Ti₂NbB₄ [Pmm2, no. 25] / DFT-PBEsol / theoretical density: 5.65 g/cc / N(EF): 0.22 per eV per atom
MgMoO4 [C2/c] / r2SCAN+rVV10 / theoretical density: 4.59 g/cc / energy of cohesion: 5.65 eV per atom
Na₄Ti₃OsO₁₂ [R3c, no. 161], spin polarization neglected / DFT-r2SCAN / theoretical density: 4.64 g/cc / energy of cohesion: 5.37 eV per atom
Ca₃Al₂Ge₄O₁₄ [P321, no. 150] / DFT-r2SCAN / theoretical density: 4.17 g/cc / decomposition energy ΔEd (compound minus competing phases): 65 meV/atom / energy of cohesion: 5.58 eV per atom
Cs₂Cu₃Se₃ [Cm, no. 8] / DFT-PBEsol / theoretical density: 4.96 g/cc / N(EF): 0.26 per eV per atom
elpasolite Rb₂NaScF₆ / r2SCAN+rVV10 / theoretical density: 3.81 g/cc / decomposition energy ΔEd (compound minus competing phases): -46 meV/atom / energy of cohesion: 4.87 eV per atom
SrCuSn₂Ge [I4mm, no. 107] / DFT-r2SCAN / theoretical density: 6.46 g/cc / decomposition energy ΔEd (compound minus competing phases): 52 meV/atom / energy of cohesion: 3.55 eV per atom / N(EF): 0.21 per eV per atom
SnBrF3 [I4mm] / rev-vdW-DF2 / theoretical density: 3.93 g/cc / decomposition energy ΔEd (compound minus competing phases): 12 meV/atom
YZrBi [I4/mmm] / r2SCAN+rVV10 / theoretical density: 8.20 g/cc / energy of cohesion: 5.00 eV per atom / N(EF): 0.84 per eV per atom
BiPaO₄ [P4/mmm, no. 123] / DFT-r2SCAN / theoretical density: 10.21 g/cc / energy of cohesion: 6.16 eV per atom
Lu2NiSn6 [Cmmm] / DFT-r2SCAN / theoretical density: 8.79 g/cc / decomposition energy ΔEd (compound minus competing phases): 95 meV/atom / energy of cohesion: 3.95 eV per atom / N(EF): 0.36 per eV per atom
HgF₂ (mercury(II) fluoride) [P4₂/mnm, no. 136] / DFT-PBE / theoretical density: 7.16 g/cc / decomposition energy ΔEd (compound minus competing phases): -492 meV/atom / energy of cohesion: 2.24 eV per atom [observed: HgF2 (Fm-3m): cohesive energy 2.25 eV per atom (heats of formation)]
SrMn₂P₂ [P3̄m1, no. 164] / r2SCAN+rVV10 / theoretical density: 4.13 g/cc / decomposition energy ΔEd (compound minus competing phases): -120 meV/atom / energy of cohesion: 4.17 eV per atom
TiPt3 [I4/mmm] / DFT-r2SCAN / theoretical density: 17.42 g/cc / energy of cohesion: 6.34 eV per atom / N(EF): 0.42 per eV per atom
La₃VSb₅ [P6₃/mcm, no. 193] / r2SCAN+rVV10 / theoretical density: 7.21 g/cc / decomposition energy ΔEd (compound minus competing phases): 28 meV/atom / energy of cohesion: 4.57 eV per atom / N(EF): 0.56 per eV per atom
TiTa₂ [P3̄m1, no. 164] / DFT-r2SCAN / theoretical density: 12.82 g/cc / energy of cohesion: 6.81 eV per atom / N(EF): 1.303 per eV per atom
TlTaCl₆ [R3̄, no. 148] / r2SCAN+rVV10 / theoretical density: 4.77 g/cc / decomposition energy ΔEd (compound minus competing phases): 10 meV/atom / energy of cohesion: 3.91 eV per atom
BiInSe2I [R3m] / r2SCAN+rVV10 / theoretical density: 6.21 g/cc / decomposition energy ΔEd (compound minus competing phases): 13 meV/atom / energy of cohesion: 2.95 eV per atom
NaLi₄AuO₄ [C2/m, no. 12] / r2SCAN+rVV10 / theoretical density: 4.84 g/cc / decomposition energy ΔEd (compound minus competing phases): 4 meV/atom / energy of cohesion: 3.88 eV per atom
BiTeCl (bismuth telluride chloride) [Pnma, no. 62] / r2SCAN+rVV10 / theoretical density: 6.71 g/cc / energy of cohesion: 2.82 eV per atom
ErSc₃O₆ [Pc, no. 7], spin polarization neglected / DFT-r2SCAN / theoretical density: 5.43 g/cc
Mg4SbBr5 [C2/m] / r2SCAN+rVV10 / theoretical density: 3.84 g/cc / decomposition energy ΔEd (compound minus competing phases): 94 meV/atom / energy of cohesion: 3.06 eV per atom
Sc₄OsCl₄ [C2/c, no. 15] / DFT-r2SCAN / theoretical density: 4.31 g/cc / decomposition energy ΔEd (compound minus competing phases): -82 meV/atom / energy of cohesion: 4.97 eV per atom
VRuAs [F4̄3m, no. 216] / DFT-PBEsol / theoretical density: 8.06 g/cc